Simulation summary

Within RPBE//r2SCAN+rVV10, the reaction SiH2Cl2(g) → SiHCl2* + H* (dissociative adsorption; SiHCl2 goes to the Si atom and H to the Ga atom) at the two atoms of one dimer (bare Si and bare Ga) on clean Si(001)-(2×1) (2.36 nm² slab cell) (remark: r2SCAN+rVV10 missed its lab check on barriers) is found to have a surface reaction barrier from the adsorbed reactant, E_act of 0.62 eV, an ETS − E(separated reactants) of 0.75 eV, a reverse barrier of 1.40 eV and an overall barrier height, largest energy difference between any state and a later, higher one of 0.75 eV.

the calcium–silver neutral-atom pair in isolation (ΔE = E_pair − ΣE_atom, lowest electronic state identified) was studied in scalar-relativistic MP2 (remark: not checked against measurements), where its pair interaction energy at an interatomic distance of 0.3 Å equals 6512.9 eV, its pair interaction energy at an interatomic distance of 0.35 Å equals 4384.4 eV, its pair interaction energy at an interatomic distance of 0.4 Å equals 3068.2 eV, its pair interaction energy at an interatomic distance of 0.45 Å equals 2219.0 eV, its pair interaction energy at an interatomic distance of 0.5 Å equals 1646.4 eV and its pair interaction energy at an interatomic distance of 0.6 Å equals 958.7 eV.

Within DFT (r2SCAN), H_i in a-InGaZnO4 (charge -1 (hydroxyl), O–Zn bond length 2.04 Å, O–In 2.29 and 2.45 Å, H to next O 1.78 Å) (remark: a learned potential made the glass; this method's wavenumbers just missed their lab check) is found to have a harmonic vibrational frequency of the O-H stretch of 3322 cm-1, an O–H distance of 0.986 Å and a net charge on H by Bader partitioning of 0.61 e.

The reaction O-SiH3* + H2O + H2O → O-SiH2(OH)* + H2 + H2O (co-reactant's ligand exchange; following O-H* + SiH3(NiPr2) → O-SiH3* + HNiPr2; the grafted Si is bonded to one O of the surface) on α-cristobalite SiO2(101) with single silanols (one OH per surface Si) at 4.9 per nm² (1.63 nm² slab cell) was studied in r2SCAN+rVV10, where its TS distance between the H and O atoms that become bonded equals 1.04 Å, its TS distance between the two H atoms that become bonded equals 1.32 Å, its TS distance between the Si and O atoms that become bonded equals 1.73 Å, its transition-state interatomic distance of the O–H bond broken in the reaction, smaller of two values equals 1.04 Å, its TS bond length of the longer of the two O–H bonds that are cleaved equals 1.48 Å and its TS bond length of the Si–H bond that is cleaved equals 1.63 Å.

P on Si's site next to a vacancy of Hf in HfSiO4 [I41/amd] (charge -1, C1 symmetry, local vibrational mode: the 2nd highest of 2 found about its light atoms, in a phonon gap) was studied in PBEsol at r2SCAN's lattice (remark: its lab check passed, but had no case like this; further local modes may be missing; may lie within the host's longitudinal optical band), where its ω_harm equals 704 cm-1.

Within ωB97X-D3(BJ), gaseous IrO2Br⁻ (doublet, anion of: bromodioxoiridium) is found to have a distance from central Ir to ligand O of 1.725 Å, an Ir–Br distance of 2.402 Å, a Br–Ir–O angle of 116 ° and a θ(O–Ir–O) of 127 °.

the first transition state in the aqueous oxidation of the Ga-As bond of Ga(OH)2(H2O)-AsH2 (a cluster model of GaAs) by H2O2 (1 further explicit water, etchant at 1 mol/L, multistep oxidation; at this point: As-O forms, O-O breaks and 2 H transfers) was studied in ωB97M-V/SMD//B3LYP-D4 (remark: probably too high, as this functional overestimates saddles with a long O-O bond), where its Wiberg bond index of the Ga–As bond to the leaving group equals 0.87, its q_IAO(central Ga) equals 1.12 e and its q_IAO(leaving As) equals 0.02 e.

the gas-phase reaction SiHCl3 + H2O → SiCl3(OH) + H2 was studied in ωB97M-V//PBE0-D3(BJ) (remark: not checked against measurements; the barrier from the reactants' complex may be much higher), where its enthalpy of activation at 298 K (one step, relative to separated reactants) equals 139.4 kJ mol⁻¹, its ΔG‡ (298 K, 1 bar), one step, relative to separated reactants equals 182 kJ mol⁻¹, its ΔG‡ (500 K, 1 bar), one step, relative to separated reactants equals 211 kJ mol⁻¹ and its ΔG‡ (700 K, 1 bar), one step, relative to separated reactants equals 241 kJ mol⁻¹.

A Cl atom (in Cl2Sn; bonded to Sn, and to 2 Ni of the surface) of reacted SnCl4 (split into Cl2Sn (on Ni and Si) and 2 × Cl (on Si)) on pristine (010) facet of Pnma NiSi (smallest lattice constant b) (coverage = 0.89/nm2) was studied in RPBE ΔSCF on r2SCAN+rVV10 geometries (remark: its lab check passed, but had no case like this; the thin slab distorts; the surface is metastable, as it has a lower form; other products may be lower), where its Cl 2p3/2 BE (vs. EF, one-point calibration to experiment) equals 198.27 eV.

P on C's site in 4H-SiC [P63mc] (4H polytype, charge +1, C3v symmetry) was studied in DFT (r2SCAN), where its average P–Si bond length over 4 bonds to the defect P equals 2.143 Å and its total spin magnetic moment equals 0 μ_B.

Within RPBE on rev-vdW-DF2 geometries, one Cs atom on free-standing monolayer 1H-NbS2 with one S vacancy in the upper face (remark: not checked against measurements) is found to have a through-sheet diffusion barrier from above, starting at the landing site of 7.92 eV and an Ea for penetration of the sheet from below, from the landing site of 7.92 eV.

an isolated pair of neutral Sc and Mn atoms (lowest electronic state found, relative to the separate atoms) was studied in scalar-relativistic PBE0 (remark: not checked against measurements), where its pair interaction energy at an interatomic distance of 1.8 Å equals 0.637 eV and its pair interaction energy at an interatomic distance of 2 Å equals 0.244 eV.

the gas-phase reaction Li(iPr-amd) → Li + iPr-amd (iPr-amd: N,N'-diisopropylacetamidinato) was studied in a collision-limit estimate on CCSD(T)//PBE0-D3(BJ) (remark: not checked against measurements), where its log10 of an upper bound on the high-pressure rate constant in s⁻¹ at 200 °C equals -24.4, its log10 of an upper bound on the high-pressure rate constant in s⁻¹ at 300 °C equals -17.2 and its log10 of an upper bound on the high-pressure rate constant in s⁻¹ at 400 °C equals -12.1.

An O atom (bonded to 2 In and 2 Zn; 2.33 Å from the defect) at interstitial H (charge +1; as a hydroxyl; nearest metals Zn at 2.5 Å, In at 2.6 Å, In at 2.6 Å, Zn at 2.6 Å and Zn at 2.9 Å) in a-In-Zn-O (cation ratio In:Zn = 1:1) was studied in LAK on r2SCAN geometries (remark: such values missed their lab check; a learned potential made the glass; includes a lasting rearrangement of the glass), where its ¹⁷O quadrupole coupling C_Q (eQV_zz/h) equals 2.44 MHz.

the gas-phase reaction SiMe3Cl + HF → SiMe3F + HCl was studied in r2SCAN-D4//PBE0-D3(BJ), where its reaction enthalpy change, ΔH_rxn (298 K) equals -41.3 kJ mol⁻¹.

Within PBEsol + Landauer transport, the bcc Mo Σ9 (221)[1-10] symmetrical tilt grain boundary containing O (interstitial solute, areal density 3.36 nm⁻²) (remark: the same calculation in r2SCAN missed its lab check on pure metals' clean boundaries; may not be converged) is found to have an impurity-induced excess boundary resistance (resistance × area) of 0.19 fΩ m², a resistance–area product (RA) of 1.04 fΩ m², a 1 − T̄ (T̄ = mean electron transmission probability) of 56.2 % and a Landauer conductance per unit area of 0.5422 ×10¹⁵ S/m².

Within DFT (r2SCAN), the O interstitial solute at the 77° (9 -5 -4 -3)/(-3 8 -5 -7) asymmetric GB in hcp-Ru (rank 22 among 116 sites, lowest MLIP energy first, solute density 1.09 nm⁻²) is found to have a minimum O-Ru internuclear distance of 1.95 Å, a Q_Bader of solute O of -0.99 e and a Voronoi volume of the O solute of 10.8 Å3.

gaseous GeH(OMe)3 (name: trimethoxygermane) was studied in ωB97M-V//ωB97X-D3(BJ), where its energy of the relaxed cation relative to the cation at the neutral geometry equals -0.69 eV.

Within DFT (PBEsol), the band of the Si-C stretch of CH3 bonded to Si (mixed with the rock of CH3 bonded to Si; 2 modes per cell) at the reacting site after the step O-H* + SiMe2(NMe2)2 → O-SiMe2(NMe2)* + HNMe2 on hydroxyl-terminated monoclinic HfO2(-111) with 2.3 terminal and 2.3 bridged OH per nm² (lateral cell size 1.3 nm²) (remark: the product may have lower forms) is found to have a d_avg of the bonds involved in the stretching mode of 1.876 Å.

Within r2SCAN + Boltzmann transport, B1 yttrium monosulfide (remark: this method missed its lab check; the mean free path is too short for Boltzmann transport to be reliable) is found to have a phonon-limited electrical resistivity at 295 K of 23.6 μΩ·cm, a phonon-limited electrical resistivity at 373 K of 30.2 μΩ·cm and a phonon-limited electrical resistivity at 673 K of 54.5 μΩ·cm.

Within DFT (r2SCAN), Si impurity at the Σ5 (310)[001] symmetric tilt grain boundary in face-centered cubic Rh (1 solute atom per 0.91 nm²) (remark: not checked against measurements) is found to have a ΔE_seg,FS from substitutional bulk Rh, solute in as-cleaved position, negative if bound of -0.40 eV.

Within PBE0-D3(BJ) on r2SCAN+rVV10 geometries, one Xe atom in BPSG (Si28B6P4O75 model, Si:B:P = 14:3:2) (remark: not checked against measurements; the glass is a bond-switching model) is found to have a solution energy at the most stable site (relative to the free gas, negative if bound, median of 5 cells) of -0.13 eV.

Within r2SCAN+rVV10 on rev-vdW-DF2 geometries, an ordered monolayer of the thiol C12H26S (R-SH → RS* + ½ H2, R = dodecyl) on bare Ir(111) substrate (2-molecule cell, 4.49 molecules/nm²) (remark: this kind of calculation missed its lab check; such changes were mostly too negative) is found to have a change in work function after coating (Δφ) of -2.10 eV.

Ga,Sc-codoped polar orthorhombic (Pca2_1) Hf0.5Zr0.5O2 with Ga on 3.12% and Sc on 3.12% of the cation sites and compensating vacancies on 1.56% of the O sites (zero stress, one Hf15Zr15GaScO63 SQS supercell, best unconstrained minimum-energy path found for switching 32 f.u.) was studied in DFT (LDA) (remark: not checked against measurements), where its activation barrier for ferroelectric switching equals 41.7 meV per formula unit.

A Sc_i center in silicon-I (charge 0, spin 3/2, about Td symmetry, nucleus: Si with 4 Si at 2.34 to 2.35 Å, 4.54 Å from the atom with the most spin, mean of 12 alike) was studied in r2SCAN on HSE06 geometries (remark: the ground state is unsure; sensitive to the k-mesh; the isotropic part lacks core polarization), where its ²⁹Si isotropic hyperfine coupling constant equals -7.49 MHz and its axial spin-dipolar term b of the ²⁹Si A-tensor (A∥ = a_iso + 2b) equals -0.05 MHz.

Within r2SCAN on r2SCAN+rVV10 geometries, a Ga atom (in GaHO; bonded to O, and to 4 O of the surface) of the adsorbed product of the step (O)2GaEt* + H2O → (O)2Ga(OH)* + C2H6 (earlier: GaEt3 binds at O-H and loses Et as C2H6, then the grafted group loses Et as C2H6 to another O-H) on hydroxylated β-Ga2O3(010) (5.8 terminal OH/nm², 5.8 bridging OH/nm²) (coverage = 0.73/nm2) (remark: the product may have lower forms) is found to have a ground-state Bader charge of Ga of 1.94 e, a Bader charge on Ga in the core-hole state, including the charge of the hole of 2.35 e and a Bader electrons gained by the adsorbate upon core-hole creation (overestimates the charge transfer) of 0.44.

Within ωB97M-V//r2SCAN+rVV10, the reaction Zr* + 4 F* + 2 Si(CH3)3(OCH3)(g) → Zr vacancy + ZrF2(OCH3)2(g) + 2 SiF(CH3)3(g) at a top Zr atom (originally bonded to already come out onto the surface, 6.4 Å from its site, and has 6 F) on fluorinated (-111)-oriented slab of monoclinic ZrO2 with 18.0 × 10¹⁴ fluorine atoms per cm² (rebuilt surface, 1.33 nm² simulation cell) (remark: r2SCAN+rVV10 missed its lab check on which materials etch; the surface has many rebuilt forms, and lower ones may exist; the surface is metastable, as it has a lower form) is found to have an overall ΔE per removed atom of 2.29 eV.

Within ωB97X-D3(BJ), the gas-phase formation of AlHCl2 and SiCl(CH3)3 from AlCl3 and SiH(CH3)3 via ligand exchange is found to have a ΔSr(T = 298 K, P = 1 bar) of 6.3 J/(mol K) and a zero-point energy correction to the reaction enthalpy of -3.3 kJ mol⁻¹.

Within DFT (r2SCAN), ZB AlN containing 16.7% zinc and 16.7% hafnium (cation basis) (fully relaxed Al32Zn8Hf8N48 supercell, one special quasi-random structure) (remark: not checked against measurements) is found to have an energy difference from the wurtzite phase, E − E_wurtzite of 32.3 meV per formula unit.

wurtzite AlN with Y on 8.33% of the cation sites, with the dopants confined to every second basal plane (stress-free, Al44Y4N48 cell, lowest unconstrained path found for polarization reversal in 48 formula units) was studied in DFT (LDA) (remark: not checked against measurements), where its activation barrier for ferroelectric switching equals 83.7 meV per formula unit.

a layer of surface-bound NH3 on (131)-oriented C54-TiSi2 with silicon–titanium termination (unit cell with a < b < c) (simulation cell of 1.11 nm² in the surface plane) was studied in r2SCAN+rVV10//rev-vdW-DF2 (remark: not checked against measurements; at best metastable in rev-vdW-DF2; a forced packing, past saturation), where its adsorption energy per adsorbate averaged over the adlayer, 7.2 per square nanometre, negative if bound equals -0.59 eV.

Within DD-r2SCAN, Zn on La's site in hexagonal La2O3 [P-3m1] (net spin 0 μB at charge -1 and 1 μB at charge -2) (remark: one charge is never the lowest (negative U); from an extrapolated curve; such values missed their lab check) is found to have a relaxation energy in charge state -2, from the equilibrium geometry of charge state -1 of 1.19 eV.